compound  symmetry  case  method  volume [Å³/atom]
tetragonal WSiC$_2$  #122  -  DFT (PBEsol)  11.6
monoclinic NiPtPdTiSi$_4$  #6  superlattice with a 1 + 1 repeat  MACE-MPA-0 (machine-learned potential)  14.5
NbWS2Se2  Pm  -  PBE+D3(BJ)  19.2
trigonal Zn$_2$CdMgTe$_4$  #156  superlattice with a 2 + 2 repeat  DFT (PBEsol)  30.6
tetragonal AgNaCl$_2$  #123  superlattice with a 1 + 1 repeat  r²SCAN+D3(BJ)  21.0
tetragonal NbTaSrLi$_2$O$_7$  #107  superlattice with a 1 + 1 repeat  MACE-MPA-0+D3(BJ) (machine-learned potential)  12.1
TiSnO4  P-421m  2 + 2 superlattice  rigid-ion Morse (force field)  11.2
monoclinic SnGeSeS  #6  superlattice with a 2 + 2 repeat  rev-vdW-DF2  24.2